Simulation summary

Al$_2$Ga$_3$N$_5$ in I-4m2, No. 119, Si-on-Ga substitution (Si$_{Ga}$) (site 2 of 2), substitution level 1/15 by DFT-PBE => unit cell dimension a 3.176 Å, c lattice constant 22.37 Å, average bond length at the dopant site (4 nearest neighbors) 1.789 Å, relative change in volume per atom -0.229 %
Cu$_2$Zn$_3$Ca in P6/mmm, No. 191 by PET-MAD-S 1.6 (machine-learned potential) => incompressibility 76 GPa
zinc-blende CdO, (110) face, slab thickness = 9.1 Å by r2SCAN+D4 => conduction band minimum below the vacuum level 5.09 eV
SnSi3Ge4 in Cm, neutral Si-on-Ge antisite (site 2 of 4), 32-atom cell, from the pure elements by WC (remark: doubtful: it includes the strain energy of another functional's geometry) => energy of formation 0.06 eV
PbMg in C2/m, No. 12, (001) face, slab thickness = 10.7 Å by EAM (force field) => surface energy γ 0.54 J/m2
NiMnSeTe in P3m1, No. 156, (11-20) face, slab thickness = 5.8 Å by DFT-PBE => computed band-gap energy 0.00 eV
Na4Cu2Ti2S7Cl in P3m1, far pair by PET-MAD-S 1.6 (machine-learned potential) (remark: doubtful: the cells may differ in a second way, such as a distortion that only some of them made, so their differences needn't come from the stated change) => defect–defect interaction energy (negative if attractive) -1.502 eV
SiGe in Cm, neutral Ge-on-Si antisite (next to 3 Ge and 1 Si), under -2% of biaxial strain in the (11-20) plane ({110} on the underlying cubic axes), 32-atom cell by DFT-PBEsol => average nearest-neighbor outward relaxation at the defect site 0.036 Å, maximum displacement of a host atom from its unrelaxed position 0.042 Å